Calculated properties

## amorphous phase of InGaZnO4 (270 K/ps quench), In atom (with a share of the trapped electrons; neighbours O at 2.17, 2.25 and 2.48 Å; nearest metal Zn at 2.65 Å; 3.49 Å from the defect) at interstitial H (charge -1; as a hydroxyl; nearest metals Ga at 2.5 Å, Zn at 2.6 Å, Zn at 2.7 Å, In at 2.7 Å and Zn at 2.8 Å)
r2SCAN results
remark: not checked against measurements; a learned potential made the glass; it may ionize in a larger cell; metals trap two of the electrons, and in HSE06 such forms are almost never as stable as charge +1; includes a lasting rearrangement of the glass; without the cell's charged background, about 0.2 eV higher per unit of positive charge; with the core hole its sign may differ
initial-state indium 1s core-electron binding energy minus its mean value in the film without defects: 0.29 eV
initial-state In 1s core-level binding energy shift relative to the same atom in the defect-free structure: 0.43 eV

## non-crystalline In–Ga–Zn oxide with [In]:[Ga]:[Zn] = 3:1:1, In atom (bonded to 5 O; 3.99 Å from the defect) at interstitial H (charge +1; as a hydroxyl; nearest metals Ga at 2.5 Å, Zn at 2.6 Å, In at 2.7 Å, In at 2.9 Å and In at 3.1 Å)
r2SCAN results
remark: not checked against measurements; a learned potential made the glass; without the cell's charged background, about 0.2 eV higher per unit of positive charge; with the core hole its sign may differ
initial-state indium 1s core-electron binding energy minus its mean value in the film without defects: -0.11 eV
initial-state In 1s core-level binding energy shift relative to the same atom in the defect-free structure: 0.01 eV

## non-crystalline In–Ga–Zn oxide with [In]:[Ga]:[Zn] = 5:1:3, In atom (bonded to 6 O; 2.60 Å from the defect) at interstitial H (charge +1; as a hydroxyl; nearest metals Zn at 2.3 Å, Zn at 2.6 Å, In at 2.6 Å, In at 2.6 Å and Ga at 2.8 Å)
r2SCAN results
remark: not checked against measurements; a learned potential made the glass; without the cell's charged background, about 0.2 eV higher per unit of positive charge; with the core hole its sign may differ
initial-state indium 1s core-electron binding energy minus its mean value in the film without defects: -0.29 eV
initial-state In 1s core-level binding energy shift relative to the same atom in the defect-free structure: -0.12 eV

## non-crystalline In–Ga–Zn oxide with [In]:[Ga]:[Zn] = 10:1:1, In atom (bonded to 6 O; 2.55 Å from the defect) at interstitial H (charge +1; as a hydroxyl; nearest metals In at 2.5 Å, In at 2.6 Å, Zn at 2.8 Å, In at 3.1 Å and Ga at 3.3 Å)
r2SCAN results
remark: not checked against measurements; a learned potential made the glass; without the cell's charged background, about 0.2 eV higher per unit of positive charge; with the core hole its sign may differ
initial-state indium 1s core-electron binding energy minus its mean value in the film without defects: 0.03 eV
initial-state In 1s core-level binding energy shift relative to the same atom in the defect-free structure: 0.24 eV

## amorphous In-Ga oxide (In:Ga = 3:1), In atom (bonded to 6 O; to 5 O without the defect; 3.04 Å from the defect) at an O vacancy holding two H (charge +2; as one H on metal and a hydroxyl; the missing O was bonded to 1 In and 2 Ga; nearest metals In at 1.8 Å, Ga at 1.8 Å, Ga at 2.7 Å, Ga at 2.9 Å and Ga at 3.5 Å)
r2SCAN results
remark: not checked against measurements; a learned potential made the glass; without the cell's charged background, about 0.2 eV higher per unit of positive charge; with the core hole its sign may differ
initial-state indium 1s core-electron binding energy minus its mean value in the film without defects: -0.21 eV
initial-state In 1s core-level binding energy shift relative to the same atom in the defect-free structure: -0.15 eV

## non-crystalline In–Ga–Zn oxide with [In]:[Ga]:[Zn] = 3:1:2, In atom (bonded to 5 O; 3.33 Å from the defect) at an O vacancy (charge +2; the missing O was bonded to 1 In, 1 Ga and 2 Zn; nearest metals Zn at 2.0 Å, Zn at 2.3 Å, In at 2.6 Å, Ga at 2.6 Å and In at 3.3 Å)
r2SCAN results
remark: not checked against measurements; a learned potential made the glass; without the cell's charged background, about 0.2 eV higher per unit of positive charge; with the core hole its sign may differ
initial-state indium 1s core-electron binding energy minus its mean value in the film without defects: 0.10 eV
initial-state In 1s core-level binding energy shift relative to the same atom in the defect-free structure: 0.08 eV

## amorphous In-Ga-Zn oxide (In:Ga:Zn = 2:1:1), In atom (bonded to 5 O; 2.25 Å from the defect) at an O vacancy (charge +2; the missing O was bonded to 2 In and 1 Ga; nearest metals In at 2.3 Å, Ga at 2.4 Å, In at 2.4 Å, In at 2.7 Å and Ga at 3.5 Å)
r2SCAN results
remark: not checked against measurements; a learned potential made the glass; includes a lasting rearrangement of the glass; without the cell's charged background, about 0.2 eV higher per unit of positive charge; with the core hole its sign may differ
initial-state indium 1s core-electron binding energy minus its mean value in the film without defects: -0.28 eV
initial-state In 1s core-level binding energy shift relative to the same atom in the defect-free structure: -0.14 eV

## non-crystalline In–Ga–Zn oxide with [In]:[Ga]:[Zn] = 1:1:2, In atom (bonded to 6 O; 3.92 Å from the defect) at an O vacancy holding one H (charge -1; as H on metal; the missing O was bonded to 3 In and 1 Zn; nearest metals Zn at 1.9 Å, In at 2.2 Å, In at 2.6 Å, In at 3.1 Å and Zn at 3.7 Å)
r2SCAN results
remark: not checked against measurements; a learned potential made the glass; metals trap two of the electrons, and in HSE06 such forms are almost never as stable as charge +1; includes a lasting rearrangement of the glass; without the cell's charged background, about 0.2 eV higher per unit of positive charge; with the core hole its sign may differ
initial-state indium 1s core-electron binding energy minus its mean value in the film without defects: -0.14 eV
initial-state In 1s core-level binding energy shift relative to the same atom in the defect-free structure: 0.14 eV